First-principles data

| Crystal | Symmetry | Case | lab value | Theory | Remark | Result |
|---|---|---|---|---|---|---|
| PbSnSi2O8 | #35 | - | - | DFT (LDA) | - | V/N 10.2 A^3/atom |
| Mg2CdZnO4 | R3m | +2% uniaxial strain along [0001] | - | DFT (PBEsol) | - | E_strain 3.023 meV per atom; σ (uniaxial, tension positive) 5.033 GPa |
| CuGeAsSe | #160 | - | - | PET-MAD-S 1.6 (machine-learned potential) | without LO-TO splitting | highest optical phonon frequency at Γ 284 cm-1 |
| Te4AsP3Se2 | Cm | - | - | DD-PBE0 | - | calculated bandgap energy 0.33 eV |
| CdCsP | #187 | - | - | DFT (PBEsol) | - | isotropic shear modulus μ (Hill approximation) 19.12 GPa; polycrystalline Young's modulus (Hill) 47.83 GPa; C11 83.02 GPa; C12 32.76 GPa; C13 8.85 GPa |
| Zn3Ta | #123 | - | - | DFT (LDA) | - | lowest optical phonon frequency at Γ (imaginary shown as negative) 121.5 cm-1 |
| B19 IrW | - | -1.5% isotropic strain within the (010) plane | - | DFT (PBEsol) | - | DOS within ~0.2 eV of EF 0.589 states/eV per atom; average electron speed at the Fermi level 5.970 10⁵ m/s; E_strain 16.52 meV per atom; mean biaxial stress (tension positive) -12.41 GPa |
| Mn2CaP2 | #139 | - | - | hybrid DFT (HSE06) | - | net magnetic moment μ 0.72 μ_B/atom |
| Pd5Ge | #12 | - | - | BLYP | - | V/N 16.5 A^3/atom |
| ordered Sn0.375Si0.125Ge0.5 | #38 | - | - | N12 | - | E_form 0.10 eV atom⁻¹ |
| Sn3Mg | #139 | - | - | hybrid DFT (HSE06) | - | V/N 25.6 A^3/atom |
| Cd2Sn2SSe2Te | Pmm2 | - | - | PET-MAD-S 1.6 (machine-learned potential) | - | E_form -0.47 eV atom⁻¹ |
| Mn4NiCo3 | #229 | - | - | PBEsol+SOC | - | DOS within ~0.2 eV of EF 0.803 states/eV per atom; largest single-site spin moment (m_max) 3.041 μ_B; maximum on-site orbital magnetic moment (absolute value) 0.048 μ_B |
| zircon-type VLaO4 | - | under 3 GPa pressure | - | DFT (r2SCAN) | - | calculated Eg^dir 3.500 eV |
| ordered Hg0.75Zn0.25S0.75Se0.25 | #156 | - | - | mTASK | - | hole effective mass mh* harmonically averaged over directions 0.232 m₀ |
| PbBeSSe | #160 | - | - | PET-OMAD-S (machine-learned potential) | - | C44 1.26 GPa; VRH Poisson's ratio 0.297 |
| GaAg3 | #221 | -1.6% isotropic strain within the (111) plane | - | hybrid DFT (HSE06) | - | V/N 17.0 A^3/atom |
| ordered LiGaSe1.5Te0.5 | #5 | - | - | DFT (r2SCAN) | - | hole effective mass mh* harmonically averaged over directions 0.465 m₀ |
| VBaN3 | #63 | under 16 GPa pressure | - | hybrid DFT (HSE06) | - | V/N 13.6 A^3/atom |
| AlCr | #221 | - | - | hybrid DFT (HSE06) | not the ground state | net magnetic moment μ 1.53 μ_B/atom |
| PtCuFe2 | #123 | - | - | DFT (r2SCAN) | - | mass density 11.98 g/cc; average distance from each atom to its closest neighbor 2.581 Å; average distance from Fe to its 12 nearest neighbors 2.629 Å; average distance from Cu to its 12 nearest neighbors 2.629 Å |
| FePrSi | #129 | - | - | DFT (PBEsol) | without LO-TO splitting | highest optical phonon frequency at Γ 390 cm-1 |
| Ti2Co3NiAl6 | I4mm | at 3 GPa | - | DFT (PBEsol) | - | lowest optical phonon frequency at Γ (imaginary shown as negative) 156.5 cm-1 |
| TiP-type ZrAs | - | under 10 GPa pressure | ZrAs (α, TiAs type, P63/mmc) at ambient pressure: a = 3.804, c = 12.867 Å (298 K) | DFT (r2SCAN) | - | a-axis lattice constant 3.732 Å; lattice parameter c 12.68 Å; mass density 7.216 g/cc; average distance from each atom to its closest neighbor 2.646 Å; shortest Zr–X distance (X in the first shell) 2.615 Å; maximum first-shell Zr–neighbour separation r_max 2.737 Å |
| AlFeBiLaO6 | #146 | - | - | DFT (r2SCAN) | not the ground state; doubtful: two programs disagree under PBEsol | electron band mass 1.37 m₀ |
| chalcopyrite ZnGeSb2 | #122 | -1.5% isotropic strain within the (001) plane | - | PET-OMAD-S (machine-learned potential) | - | lowest optical phonon frequency at Γ (imaginary shown as negative) 49.44 cm-1 |
| SiTe2 | Ibam | - | - | rVV10 | - | lowest optical phonon frequency at Γ (imaginary shown as negative) 46.35 cm-1 |
| RuSrTeO6 | #149 | - | - | MACE-MPA-0+D3(BJ) (machine-learned potential) | - | lowest optical phonon frequency at Γ (imaginary shown as negative) 120.2 cm-1 |
| Mg2HgO3 | Pmmm | - | - | hybrid DFT (HSE06) | doubtful | calculated Eg^dir 1.304 eV |
| NbTa2AsN2 | #38 | - | - | PET-OMAD-S (machine-learned potential) | - | incompressibility 258 GPa |
| ScZrRu2 | I4/mmm | - | - | DFT (PBEsol) | - | calculated bandgap energy 0.00 eV |
| In2Au3Zr2 | #166 | - | - | hybrid DFT (HSE06) | - | E_form -0.36 eV atom⁻¹ |